Calculated properties

crystal; space group; method; volume [Å3/atom]
hexagonal Zr₂Sc₃Si₃; P6₃/mcm; r2SCAN; 19.6
AgCuTiS3; P21/m; r2SCAN; 18.3
tetragonal MnTi₅; P4/mmm; r2SCAN; 16.1
triclinic Fe₂BeBr₈; P1; r2SCAN+U+rVV10; 29.8
monoclinic Rb₃PuO₄(OH)₂·3H₂O; C2/c; r2SCAN+U; 12.4
cubic AgNaK₂F₆; Fm3̄m; r2SCAN; 15.3
tetragonal VNb₈; I4/mmm; r2SCAN; 17.6
orthorhombic In₅CuPtSr; Imm2; r2SCAN; 23.2